{"compound": "InLaO₃", "space_group": "No. 185", "method": "DFT-HSE06", "theoretical band gap [eV]": 3.64}